GeSb2S7 (space group P1); r2SCAN+rVV10; calculated bandgap energy: 0.97 eV
CdAs₂ (cadmium arsenide) (space group I4₁22); HSE06; calculated bandgap energy: 0.92 eV [expt.: band gap = 1.0 eV (298 K)]
Mn2FeCo2 (space group R-3m); r²SCAN; calculated bandgap energy: 0.00 eV
YMo2N5 (space group Pmmn); r²SCAN; calculated bandgap energy: 0.39 eV
CuAsTeSe (space group P3m1); HSE06; calculated bandgap energy: 0.96 eV
rock-salt CdS (space group Fm-3m); HSE06; calculated bandgap energy: 1.23 eV [expt.: CdS (wurtzite, zincblende): band gap = 2.42 eV (300 K, direct)]
YScTe₃ (yttrium scandium telluride) (space group Cmcm); r2SCAN+rVV10; calculated bandgap energy: 0.00 eV
Rh₅As₂ (rhodium arsenide) (space group P4/mmm); r2SCAN+rVV10; calculated bandgap energy: 0.00 eV